First-principles data

clean (0001) facet of Ru, (cyclopentadienyl)tris(dimethylamido)hafnium adsorbed on a full inhibitor layer of thiophene (bound by thiophene → C4H4S*; 2.5 per nm²), in-plane cell area 1.57 nm² by r²SCAN+rVV10 => shortest distance from the molecule's H to an inhibitor's S 2.81 Å, height of the precursor's Hf above the undisturbed layer's top heavy atom 3.2 Å, net Bader charge of the adsorbed molecule -0.03 e
clean (110) facet of W, dichlorobis(cyclopentadienyl)hafnium adsorbed on a full inhibitor layer of butanethiol (bound by BuSH → C4H9* + S* + ½ H2; 2.7 per nm²), in-plane cell area 1.48 nm² by r²SCAN+rVV10 => shortest distance from the molecule's H to an inhibitor's S 2.85 Å, height of the precursor's Hf above the undisturbed layer's top heavy atom 1.9 Å, net Bader charge of the adsorbed molecule 0.00 e